First-principles data

With DFT-HSE06, we obtain for an O-vacancy complex with 2 N in place of 2 neighboring O, near the interface between amorphous SiO2 and the amorphous InGaZnO4 beneath it (1.3 Å into the a-InGaZnO4 from interface 1) (remark: one site in one model; shallow levels aren't counted; the defect moves or rebonds away from this site; includes a wider rearrangement of the stack; a more oxidized form may be more stable) a stable charge with the Fermi level at the VBM of amorphous InGaZnO4 of 6 e.
Calculations on O-deficient site (V_O) with added S close to the a-HfO2/a-InGaZnO4 interface (0.8 Å into the a-InGaZnO4 from interface 1) with DFT-HSE06 (remark: one site in one model; shallow levels aren't counted; the passivant doesn't stay bonded at the defect; includes a wider rearrangement of the stack; a more oxidized form may be more stable) yield a stable charge with the Fermi level at the VBM of amorphous InGaZnO4 of 6 e.